DFT results

We ran LAK on r2SCAN geometries on a Ga atom (bonded to 4 O; 3.46 Å from the defect) at an O vacancy (charge 0; the missing O was bonded to 1 In, 2 Ga and 1 Zn; nearest metals Ga at 1.5 Å, Ga at 1.7 Å, Zn at 2.2 Å, In at 2.4 Å and Ga at 3.5 Å) in InGaZnO₄ in the amorphous phase (remark: such values missed their lab check; a learned potential made the glass) and found that its ⁷¹Ga quadrupolar coupling constant C_Q is 17.8 MHz.
When a Ga atom (bonded to 5 O; 3.44 Å from the defect) at interstitial H (charge -1; as H on metal; nearest metals In at 1.8 Å, Ga at 2.1 Å, In at 2.3 Å, Ga at 3.3 Å and In at 3.4 Å) in amorphous InGaO_x (In/Ga = 1/1) is calculated with LAK on r2SCAN geometries (remark: such values missed their lab check; a learned potential made the glass; usually not the lowest form at this charge), the ⁷¹Ga quadrupolar coupling constant C_Q is -8.4 MHz.
We ran r²SCAN on a Ga atom (bonded to 4 O; 3.72 Å from the defect) at an O vacancy holding one H (charge +1; as H on metal; the missing O was bonded to 2 Ga and 1 Zn; nearest metals Ga at 1.7 Å, Zn at 1.8 Å, Ga at 3.0 Å, Zn at 3.5 Å and Zn at 3.5 Å) in amorphous GaZnO_x (Ga/Zn = 1/5) (remark: such values missed their lab check; a learned potential made the glass; includes a lasting rearrangement of the glass) and found that its ⁷¹Ga quadrupolar coupling constant C_Q is 18.0 MHz and its η_Q is 0.32.
We ran LAK on r2SCAN geometries on a Ga atom (bonded to 4 O at 1.81 to 1.85 Å) in Ga₂O₃ in the amorphous phase (defect-free quenched configuration #2) (remark: such values missed their lab check; a learned potential made the glass) and found that its ⁷¹Ga quadrupolar coupling constant C_Q is 17.8 MHz.
We ran r²SCAN on a Ga atom (bonded to 5 O; 3.13 Å from the defect) at an O vacancy holding two H (charge 0; as two H on metals; the missing O was bonded to 3 In and 1 Ga; nearest metals Ga at 1.9 Å, In at 2.2 Å, In at 2.3 Å, In at 2.5 Å and In at 3.4 Å) in amorphous In-Ga oxide (In:Ga = 2:1) (remark: such values missed their lab check; a learned potential made the glass; the sign means little, as η is near 1) and found that its ⁷¹Ga quadrupolar coupling constant C_Q is 12.3 MHz and its η_Q is 0.96.
We ran r2SCAN with semicore states on a Ga atom (bonded to 4 O at 1.83 to 1.99 Å) in amorphous mixed oxide of indium, gallium and zinc in the atomic proportions 1:3:6 (defect-free quenched configuration #3) (remark: such values missed their lab check; a learned potential made the glass) and found that its ⁷¹Ga quadrupolar coupling constant C_Q is 25.9 MHz.
We ran LAK on r2SCAN geometries on a Ga atom (bonded to 5 O; 2.99 Å from the defect) at interstitial H (charge -1; as H on metal; nearest metals Zn at 1.6 Å, Ga at 2.2 Å, Ga at 2.4 Å, Ga at 2.9 Å and Ga at 3.0 Å) in amorphous GaZnO_x (Ga/Zn = 1/1) (remark: such values missed their lab check; a learned potential made the glass; usually not the lowest form at this charge; the sign means little, as η is near 1) and found that its ⁷¹Ga quadrupolar coupling constant C_Q is -18.2 MHz.
When a Ga atom (bonded to 6 O; 3.50 Å from the defect) at an O vacancy (charge +2; the missing O was bonded to 1 In and 2 Ga; nearest metals Ga at 1.8 Å, Ga at 2.2 Å, In at 2.7 Å, Ga at 3.5 Å and Ga at 3.5 Å) in amorphous InGaO_x (In/Ga = 1/2) is calculated with HSE06 on r2SCAN geometries (remark: such values missed their lab check; a learned potential made the glass; includes a lasting rearrangement of the glass), the ⁷¹Ga quadrupolar coupling constant C_Q is -24.5 MHz.
When a Ga atom (bonded to 4 O; 1.95 Å from the defect) at an O vacancy (charge +2; the missing O was bonded to 1 In and 2 Ga; nearest metals Ga at 2.0 Å, In at 2.4 Å, Ga at 2.6 Å, Zn at 2.6 Å and In at 3.2 Å) in amorphous mixed oxide of indium, gallium and zinc in the atomic proportions 1:2:1 is calculated with HSE06 on r2SCAN geometries (remark: such values missed their lab check; a learned potential made the glass; includes a lasting rearrangement of the glass; the sign means little, as η is near 1), the ⁷¹Ga quadrupolar coupling constant C_Q is -20.0 MHz.
When a Ga atom (bonded to 4 O at 1.84 to 1.88 Å) in amorphous In-Ga-Zn oxide (In:Ga:Zn = 3:1:2) (defect-free, quenched sample 6) is calculated with r2SCAN with semicore states (remark: such values missed their lab check; a learned potential made the glass), the ⁷¹Ga quadrupolar coupling constant C_Q is 22.3 MHz.
We ran r²SCAN on a Ga atom (bonded to 4 O; 3.75 Å from the defect) at an O vacancy holding two H (charge +2; as one H on metal and a hydroxyl; the missing O was bonded to 2 In and 1 Zn; nearest metals In at 1.9 Å, Zn at 2.3 Å, In at 2.6 Å, Ga at 2.9 Å and Ga at 3.3 Å) in amorphous In-Ga-Zn oxide (In:Ga:Zn = 3:2:1) (remark: such values missed their lab check; a learned potential made the glass) and found that its ⁷¹Ga quadrupolar coupling constant C_Q is 29.0 MHz and its η_Q is 0.30.
We ran LAK on r2SCAN geometries on a Ga atom (bonded to 5 O; 2.65 Å from the defect) at interstitial H (charge +1; as a hydroxyl; nearest metals Ga at 2.2 Å, Ga at 2.5 Å, Ga at 2.7 Å, In at 2.8 Å and Ga at 3.3 Å) in amorphous mixed oxide of indium, gallium and zinc in the atomic proportions 2:2:1 (remark: such values missed their lab check; a learned potential made the glass) and found that its ⁷¹Ga quadrupolar coupling constant C_Q is -8.7 MHz.